Computed values

When the reaction Rh(EtCp)(chd)(g) + 69/2 O3(g) → Rh(s) + 13 CO2(g) + 69/2 O2(g) + 17/2 H2O(g) (chd: 1,3-cyclohexadiene) is calculated with rev-vdW-DF2 (remark: this method missed its lab check, putting depositions too far uphill), the electronic energy change of the reaction, ΔE is -116.89 eV, the free energy change of the reaction at 200 °C, 1 bar of each gas is -130.57 eV, the free energy change of the reaction at 300 °C, 1 bar of each gas is -133.55 eV and the free energy change of the reaction at 400 °C, 1 bar of each gas is -136.45 eV.